Calculated properties

Calculations on ZnPt2Sc [#225] with r²SCAN yield a volume of 15.8 Å³ per atom.
With r²SCAN, we obtain for C14 Laves phase Ru2Lu a density of 12.29 g/cm³, an energy above competing phases of -95 meV/atom, a cohesive energy of 6.03 eV/atom and a states at Fermi level of 1.00 per eV per atom.
Calculations on Mn4O11As2 [#2] with r2SCAN+U+rVV10 yield a theoretical band gap of 1.31 eV.
Calculations on Be3OF4 [Amm2] with r²SCAN yield a volume of 9.3 Å³ per atom.
With r2SCAN+U+rVV10, we obtain for tetragonal CrRbF3 perovskite [#140] a volume of 15.0 Å³ per atom.
With GGA-PBE, we obtain for Pd2BiLiO4 [#129] an energy of formation of -1.03 eV per atom.
Calculations on Li6NBrCl2 [C2/m] with HSE yield a theoretical band gap of 3.67 eV.
Calculations on tungsten(VI) nitride chloride (WNCl3) [#102] with r2SCAN+U+rVV10 yield a density of 4.50 g/cm³ and an energy above competing phases of 229 meV/atom.